First-principles data

Compound; Symmetry; System; Functional; Result
Zn3Ge; I4/mmm; (100) surface, 6.0 Å film; DFT-PBE; "⟨dNN⟩ 2.748 Å; distance between the top and bottom atomic planes of the slab 4.546 Å; shortest interatomic distance 2.695 Å"
GeRuTi; P4/nmm; (001) facet, film thickness 18.2 Å; DFT-PBEsol; WF 3.93 eV
ordered Ga₀.₄Al₀.₆As₀.₈Sb₀.₂; R3m; (11-20) facet, film thickness 8.1 Å; PBE+D4; calculated band gap 0.90 eV
Ga₂NbV₅; P-4m2; -; DFT-PBE; "density of states N(E) averaged over approximately EF ± 0.4 eV 1.379 states/eV per atom; enthalpy of mixing ΔH_mix from the Pm-3n end members V₃Ga and Nb₃Ga 20.06 meV atom⁻¹"